We ran CHGNet 0.3.0 (machine-learned potential) on pyrochlore calcium pyrotantalate (biaxial ε∥ = +1.5%, (111) plane) and found that its E_strained − E_unstrained is 5.302 meV per atom and its mean in-plane stress (negative in compression) is 4.140 GPa. When Ag3Sb [No. 187] (ε_biax = +2% in the (0001) plane, all other strains zero) is calculated with PBEsol, the E_strained − E_unstrained is 8.273 meV per atom and the mean in-plane stress (negative in compression) is 3.465 GPa. When BGaP2 [No. 156] (biaxial ε∥ = -0.8%, (0001) plane) is calculated with PBEsol, the E_strained − E_unstrained is 1.691 meV per atom and the mean in-plane stress (negative in compression) is -2.148 GPa. We ran MACE-MPA-0 (machine-learned potential) on Ba2O9SrTi3 [No. 123] (+1% strain applied along the [001] axis) and found that its E_strained − E_unstrained is 0.896 meV per atom and its uniaxial stress σ (positive in tension) is 2.209 GPa. We ran PBE+D3(BJ) on Bi3Se2Te [No. 164] (ε_biax = +3% in the (0001) plane, all other strains zero) and found that its E_strained − E_unstrained is 16.22 meV per atom and its mean in-plane stress (negative in compression) is 2.799 GPa. We ran WC on delta-WN [P-6m2] (+2% biaxial strain in the (0001) plane) (remark: doubtful) and found that its E_strained − E_unstrained is 15.08 meV per atom. When Co3Cu2 [No. 156] (biaxial ε∥ = -1%, (0001) plane) is calculated with MEAM (force field), the E_strained − E_unstrained is 2.379 meV per atom and the mean in-plane stress (negative in compression) is -3.408 GPa. When tetragonal zirconium oxysulfide (biaxial ε∥ = -1.2%, (110) plane) is calculated with MACE-MPA-0 (machine-learned potential), the E_strained − E_unstrained is 4.018 meV per atom and the mean in-plane stress (negative in compression) is -3.964 GPa. When 8H-ZnS [P63mc] (+3% uniaxial strain along [0001]) is calculated with Stillinger-Weber (force field), the E_strained − E_unstrained is 3.491 meV per atom and the uniaxial stress σ (positive in tension) is 1.929 GPa. We ran SevenNet-0 (machine-learned potential) on InN3Sc2 [No. 139] (-1.5% strain applied along the [001] axis) and found that its E_strained − E_unstrained is 2.196 meV per atom and its uniaxial stress σ (positive in tension) is -3.983 GPa. When Cd2Mg2SSeTe2 [No. 25] (biaxial ε∥ = -1%, (001) plane) is calculated with PET-OMat-S (machine-learned potential), the E_strained − E_unstrained is 0.819 meV per atom and the mean in-plane stress (negative in compression) is -0.432 GPa. We ran GFN1-xTB (tight binding) on As2Ga3P [No. 156] (-3% strain along [1-100], no Poisson relaxation) and found that its E_strained − E_unstrained is 7.513 meV per atom and its uniaxial stress σ (positive in tension) is -3.511 GPa. We ran SevenNet-l3i5 (machine-learned potential) on PtNiSi2 [Pmn21] (-1.6% biaxial strain in the (100) plane) and found that its E_strained − E_unstrained is 3.005 meV per atom and its mean in-plane stress (negative in compression) is -2.162 GPa. We ran PET-MAD-S 1.6 (machine-learned potential) on F6InY [No. 123] (biaxial ε∥ = +1.5%, (110) plane) and found that its E_strained − E_unstrained is 3.516 meV per atom and its mean in-plane stress (negative in compression) is 1.922 GPa. We ran EAM (force field) on bcc tantalum (applied [110]–[001] shear of +2.25%) and found that its E_strained − E_unstrained is 2.488 meV per atom and its tangential stress is 1.982 GPa. When CaZn3O4 [R3m] (-1.2% uniaxial strain along [11-20]) is calculated with SevenNet-l3i5 (machine-learned potential), the E_strained − E_unstrained is 0.529 meV per atom and the uniaxial stress σ (positive in tension) is -1.081 GPa. We ran PET-OMat-S (machine-learned potential) on AsGaInP [No. 156] (-1% strain applied along the [0001] axis) and found that its E_strained − E_unstrained is 0.866 meV per atom and its uniaxial stress σ (positive in tension) is -1.142 GPa. We ran PBE on BaHf2O6Sr [No. 123] (+2% strain along [010], no Poisson relaxation) and found that its E_strained − E_unstrained is 4.787 meV per atom and its uniaxial stress σ (positive in tension) is 5.511 GPa. We ran PBEsol on AsGaInSb [No. 160] (-0.75% strain applied along the [11-20] axis) and found that its E_strained − E_unstrained is 0.351 meV per atom and its uniaxial stress σ (positive in tension) is -0.556 GPa. When Fe2CoPd [P4/mmm] (-4.5% biaxial strain in the (001) plane) is calculated with EAM (force field), the E_strained − E_unstrained is 8.896 meV per atom and the mean in-plane stress (negative in compression) is -2.650 GPa. We ran LDA on zinc metastannate [No. 12] (-1.5% strain applied along the [001] axis) and found that its E_strained − E_unstrained is 0.953 meV per atom and its uniaxial stress σ (positive in tension) is -1.521 GPa. We ran PET-MAD-S 1.6+D3(BJ) (machine-learned potential) on 1T-SSeSn (+3.6% strain along [11-20], no Poisson relaxation) and found that its E_strained − E_unstrained is 10.56 meV per atom and its uniaxial stress σ (positive in tension) is 3.644 GPa. When AlGaO6Sc2 [No. 187] (biaxial ε∥ = -2.4%, (11-20) plane) is calculated with SevenNet-0 (machine-learned potential), the E_strained − E_unstrained is 10.94 meV per atom and the mean in-plane stress (negative in compression) is -6.617 GPa. We ran LDA on GeO2Sn [No. 129] (ε_biax = +1.5% in the (001) plane, all other strains zero) and found that its E_strained − E_unstrained is 4.741 meV per atom and its mean in-plane stress (negative in compression) is 3.259 GPa.